Computed values

- amorphous Al2O3 with 7.2 F per nm², F atom (in a molecule with no bond to the surface; bonded to Cl; one of 2 alike) of intact adsorbed ClF3, coverage 0.90 per nm²: HSE06 ΔSCF on r2SCAN+rVV10 geometries (remark: not checked against measurements; one small patch, and a learned potential made the glass; the surface is metastable, as it has a lower form; partly dissociated, with a bond stretched by over 18%; a bond of the surface opens; less sure, as electrons probably drifted into a level that the hole pulls down) shift in fluorine 1s binding energy from that of fluorine bonded to chlorine at a distance of 1.71 Å in ClF3 vapour 1.92 eV
- baddeleyite-type HfO2, nitrogen–fluorine defect pair (N(O)–F(O)), charge 0, on the O site with 3 Hf at 2.04 to 2.14 Å and the O site with 4 Hf at 2.14 to 2.25 Å, atom: F with 3 Hf at 2.11 to 2.31 Å, 3 O at 2.53 to 2.71 Å and 1 N at 2.54 Å, part of the defect: PBEsol ΔSCF on r2SCAN geometries (remark: such values missed their lab check, which had only other elements) F 1s core-level binding energy shift relative to substitutional F on the O site in charge state +1 -0.42 eV
- SiO2(101) (α-cristobalite, single SiOH: 4.9 nm⁻²), F atom (bonded to B; F-B 1.37 Å; one of 2 alike) of intact adsorbed BF3, coverage 0.61 per nm²: HSE06 ΔSCF on r2SCAN+rVV10 geometries (remark: not checked against measurements) F 1s binding energy shift relative to F bonded to B in gas-phase BF3 -2.52 eV
- uncovered (0001) face of ruthenium, F atom (bonded to Ta; F-Ta 1.88 Å) of intact adsorbed TaF5, coverage 0.99 per nm²: RPBE ΔSCF on r2SCAN+rVV10 geometries (remark: not checked against measurements; a charge-transfer final state, so the main line may lie higher) F 1s binding energy plus the adsorbate-free surface's work function, minus the 1s binding energy of F bonded to Ta in gaseous TaF5 at 1.84 Å from its heavy neighbor -4.32 eV